- Ag2Pt (P63/mmc), face: (0 0 1): DFT-r2SCAN mean surface energy of the equilibrium morphology 1.18 J/m2, area fraction of the dominant facet family in the Wulff shape 24 %, equilibrium crystal shape (ECS) flatness 1, elongation of the equilibrium morphology 1.01, particle sphericity from the Wulff construction 0.93, E_f of a 5 nm nanoparticle 0.103 eV atom⁻¹
- Bi4Re16Ta14Ti4Na (P4/mmm): DFT-r2SCAN mean surface energy of the equilibrium morphology 0.67 J/m2, area fraction of the dominant facet family in the Wulff shape 82 %, equilibrium crystal shape (ECS) flatness 8.74, elongation of the equilibrium morphology 1, particle sphericity from the Wulff construction 0.47
- GeSb4Te4 (P-3m1): r2SCAN+D4 mean surface energy of the equilibrium morphology 0.29 J/m2, area fraction of the dominant facet family in the Wulff shape 51 %, equilibrium crystal shape (ECS) flatness 2.43, elongation of the equilibrium morphology 1, particle sphericity from the Wulff construction 0.79, E_f of a 5 nm nanoparticle 0.016 eV atom⁻¹
- KFe11O17 (P63/mmc): r2SCAN+U mean surface energy of the equilibrium morphology 1.09 J/m2, equilibrium crystal shape (ECS) flatness 1.04, elongation of the equilibrium morphology 1, E_f of a 5 nm nanoparticle -1.588 eV atom⁻¹
- Hf4C3O (Pm-3m): DFT-r2SCAN mean surface energy of the equilibrium morphology 1.70 J/m2, area fraction of the dominant facet family in the Wulff shape 100 %, equilibrium crystal shape (ECS) flatness 1, elongation of the equilibrium morphology 1, particle sphericity from the Wulff construction 0.81, E_f of a 5 nm nanoparticle -1.308 eV atom⁻¹
- Sr8O9 (Pmma): DFT-r2SCAN mean surface energy of the equilibrium morphology 0.46 J/m2, area fraction of the dominant facet family in the Wulff shape 51 %, equilibrium crystal shape (ECS) flatness 2.05, elongation of the equilibrium morphology 1.02, particle sphericity from the Wulff construction 0.76, E_f of a 5 nm nanoparticle -2.723 eV atom⁻¹
- SrCu2SiSe4 (I-42m), face: (0 0 1): DFT-r2SCAN mean surface energy of the equilibrium morphology 0.33 J/m2, equilibrium crystal shape (ECS) flatness 1.36, elongation of the equilibrium morphology 1, E_f of a 5 nm nanoparticle -0.771 eV atom⁻¹
- Pb4SeS3 (Pm-3m): r2SCAN+rVV10 mean surface energy of the equilibrium morphology 0.40 J/m2, area fraction of the dominant facet family in the Wulff shape 55 %, equilibrium crystal shape (ECS) flatness 1, elongation of the equilibrium morphology 1, particle sphericity from the Wulff construction 0.91, E_f of a 5 nm nanoparticle -0.573 eV atom⁻¹